| Compound | Space group | Functional | N(E_F) including spin-orbit coupling [per eV per atom] | Atomisation energy per atom including spin-orbit effects [eV atom⁻¹] |
|---|---|---|---|---|
| Y2ScPt3Si4 | No. 115 | r2SCAN | 0.33 | 5.72 |